Computed values

r²SCAN predicts that Ti2Pd2Au3 in C2/m has a plasma frequency of 2.48 eV, a rms Fermi velocity of 2.60 ×10⁵ m/s, a resistivity times mean free path of 23.2 ×10⁻¹⁶ Ω m², a lowest plasma frequency of 1.88 eV, a highest plasma frequency of 3.22 eV and a resistivity times mean free path along best axis of 14.3 ×10⁻¹⁶ Ω m².
r²SCAN gives Ag₅LuF₈ in I4̄, no. 82 an electrons per atom (filled shells, F 2p) of 5.7 and a band centre from the valence band top (filled shells, F 2p) of -3.86 eV.
r²SCAN gives In₂ZnBaGe in Imm2, no. 44 a density of 6.42 g/cm³.
r²SCAN+SOC predicts that CaZrCl6 in C2/m has a valence spin splitting of 0.00 meV, a valence spin splitting coefficient α of 0.00 eV Å, a conduction spin splitting of 0.00 meV and a conduction spin splitting coefficient α of 0.00 eV Å.
r²SCAN gives CmTa₂O₇ in C2/m, no. 12 a mean Bader charge (Cm) of 2.37 e, a mean Bader charge (Ta) of 3.04 e and a mean Bader charge (O) of -1.21 e.
r²SCAN predicts that Al₄ZnAs₄Se in R3m, no. 160 has a bulk over shear modulus of 1.76, a longitudinal sound speed of 5.67 km/s, a transverse sound speed of 3.22 km/s, a mean sound speed of 3.58 km/s, a Debye temperature of 376 K and a minimum lattice thermal conductivity of 0.84 W/(m K).
r²SCAN+U predicts that Ac3NpO7 in Cmcm has an other spins edge below the valence band top of 1.04 eV and an other spins edge above the conduction band bottom of 0.53 eV.
r²SCAN+rVV10 shifted to the HSE06 gap gives ZnCs₃Cl₅ in I4/mcm, no. 140 an onset of direct absorption at 1 per μm of 6.00 eV, a computed onset above band gap of 0.12 eV, an onset of direct absorption at 10 per μm of 7.04 eV, a direct absorption at 589 nm of 0.00 per μm and an efficiency of an ideal solar cell 0.5 μm thick by direct absorption of 0.0 %.